## orthorhombic AgGaTeS (I2₁2₁2₁)
HSE06 results
mixing energy relative to AgGaS₂ and AgGaTe₂ in the I4̄2d structure: 38.12 meV atom⁻¹